When EuMg(CO3)2 [R-3] is calculated with r2SCAN meta-GGA, the volume is 11.4 Å³/atom.

We ran r2SCAN meta-GGA on Sr3Au11 [Immm] and found that its bulk modulus is 86 GPa.

When CaYO2(O2) [Cm] is calculated with r2SCAN meta-GGA, the electron density of states mass is 3.5 m_e, the effective density of conduction states at 300 K is 1.6e+20 per cm³, the distance to the next conduction band of its spin is 4.12 eV, the hole mass is 6.5 m_e, the hole density of states mass is 7.6 m_e and the effective density of valence states at 300 K is 5.2e+20 per cm³.

We ran r2SCAN meta-GGA on La3Ag2Zn2 [Immm] and found that its width of hyperbolic range is 0.00 eV and its mean interband ε2 from 800 to 2500 nm is 51.

We ran r2SCAN meta-GGA on Fe2NiGa [F-43m] and found that its elastic constant (C11) is 231 GPa, its elastic constant (C12) is 151 GPa and its elastic constant (C44) is 137 GPa.

We ran r2SCAN meta-GGA on Pd2AgSn [Fm-3m] and found that its unscreened plasma energy of free electrons is 7.66 eV, its plasmonic quality −ε1/ε2 at 633 nm is 1.0, its sunlight absorbed by an opaque piece is 28 %, its daylight through a 10 nm film is 53 % and its mean interband ε2 from 800 to 2500 nm is 5.1.

We ran r2SCAN meta-GGA on Y2TaPd9 [P4/mmm] and found that its energy of formation is -0.77 eV/atom.

When Al3BN4 [Cm] is calculated with r2SCAN shifted to the HSE06 gap, the onset of direct absorption at 1 per μm is 5.32 eV, the computed onset above band gap is 0.04 eV, the onset of direct absorption at 10 per μm is 6.35 eV, the direct absorption at 589 nm is 0.00 per μm and the efficiency of an ideal solar cell 0.5 μm thick by direct absorption is 0.0 %.

We ran HSE06 hybrid DFT on KSb2Se4 [P-1] and found that its computed least direct gap is 2.01 eV, its computed band gap with spin-orbit coupling is 1.60 eV and its computed least direct gap with spin-orbit coupling is 1.97 eV.

When BaInGa2 [Pnma] is calculated with r2SCAN meta-GGA, the quadrupole coupling size (In) is 71.3 MHz and the highest NQR line (In) is 11.6 MHz.

When TaMo7 [Cmmm] is calculated with r2SCAN meta-GGA, the colour CIELAB (L*) is 81, the colour CIELAB (a*) is 0.00, the colour CIELAB (b*) is -1 and the colour CIELAB (C*) is 1.

Experimentally, SiO2 (hexagonal quartz-like) has a density of 2.65 g/cm³. When SiO2 [Cm] is calculated with r2SCAN meta-GGA, the density is 1.77 g/cm³.

We ran r2SCAN meta-GGA on V3Fe2Pt3 [Immm] and found that its permittivity at 633 nm (ε1) is 6.5 and its permittivity at 633 nm (ε2) is 29.

When Gd6NpO12 [R-3] is calculated with r2SCAN+U, the volume is 14.6 Å³/atom.

We ran r2SCAN meta-GGA on RbHg2InF8 [P-1] and found that its mean Bader basin volume (Rb) is 24.4 Å³, its mean Bader basin volume (Hg) is 20.7 Å³, its mean Bader basin volume (In) is 11.4 Å³ and its mean Bader basin volume (F) is 15.3 Å³.

When Na3Ce2InS6 [C2/m] is calculated with HSE06 hybrid DFT, the computed least direct gap is 2.49 eV.

We ran r2SCAN meta-GGA on Y3Zn4Sn4 [Immm] and found that its electrons per atom (filled shells, Sn 5p) is 3.5 and its band centre from the Fermi level (filled shells, Sn 5p) is -3.30 eV.

We ran r2SCAN meta-GGA on La3Mn2Si2N3 [I4/mmm] and found that its electrons per atom (filled shells, La 5d) is 1.6, its band centre from the Fermi level (filled shells, La 5d) is -2.70 eV, its electrons per atom (filled shells, La 4f) is 0.2, its band centre from the Fermi level (filled shells, La 4f) is -2.13 eV, its electrons per atom (filled shells, Mn 3d) is 5.8 and its band centre from the Fermi level (filled shells, Mn 3d) is -2.30 eV.

We ran r2SCAN meta-GGA on ScRu2Si [Fm-3m] and found that its mean Bader charge (Sc) is 1.48 e, its mean Bader charge (Ru) is -0.82 e and its mean Bader charge (Si) is 0.17 e.

We ran r2SCAN meta-GGA on Pd2Cu3 [P4/mmm] and found that its interband ε2 (3 eV) is 9.3 and its interband ε2 (5 eV) is 5.6.

We ran r2SCAN meta-GGA on Pd3Cu2Ag3 [Immm] and found that its mean Bader basin volume (Pd) is 16.4 Å³, its mean Bader basin volume (Cu) is 11.5 Å³ and its mean Bader basin volume (Ag) is 15.6 Å³.

We ran r2SCAN+U on RbMnNpBr6 [P-31c] and found that its net moment is 0.00 μB/atom.

We ran r2SCAN meta-GGA on Sr2Pd4Ga3Al [P-4m2] and found that its plasma frequency is 4.98 eV, its rms Fermi velocity is 6.18 ×10⁵ m/s, its resistivity times mean free path is 13.0 ×10⁻¹⁶ Ω m², its lowest plasma frequency is 3.81 eV, its highest plasma frequency is 5.47 eV and its resistivity times mean free path along best axis is 10.5 ×10⁻¹⁶ Ω m².

When Rb3PmHo2Se6 [C2/m] is calculated with r2SCAN+rVV10, the mean electron mass is 0.52 m_e.

We ran r2SCAN meta-GGA on Mg6NiIn2 [P-62m] and found that its colour CIELAB (L*) is 89, its colour CIELAB (a*) is 0.00, its colour CIELAB (b*) is -2 and its colour CIELAB (C*) is 2.

When Zr2MnGe2 [P4/mbm] is calculated with r2SCAN meta-GGA, the volume is 18.0 Å³/atom.

When PtTe2F [C2/m] is calculated with r2SCAN+rVV10, the hole density of states mass is 1.3 m_e, the effective density of valence states at 300 K is 3.5e+19 per cm³ and the distance to the next valence band is 0.16 eV.

When LaAgSn2 [P4/nmm] is calculated with r2SCAN meta-GGA, the energy of formation is -0.50 eV/atom.

When Y2Pd3Ag2 [C2/m] is calculated with r2SCAN meta-GGA, the absorption of a small sphere in water (400 to 700 nm) is 22 μm²/μm³ and the absorption of a small sphere in water (700 to 1350 nm) is 6.3 μm²/μm³.

When CaLa2NbO6 [R-3] is calculated with r2SCAN meta-GGA, the mean electron mass is 4.70 m_e.

When K2LiAsS4 [Fddd] is calculated with r2SCAN+rVV10, the field gradient Vzz (S) is 21.5 ×10²¹ V/m², the field gradient's asymmetry (S) is 0.04, the quadrupole coupling size (S) is 36.0 MHz and the highest NQR line (S) is 18.0 MHz.

We ran r2SCAN meta-GGA on Bi5O7(NO3) [P21/c] and found that its electrons per atom (filled shells, O 2p) is 4.9 and its band centre from the valence band top (filled shells, O 2p) is -2.49 eV.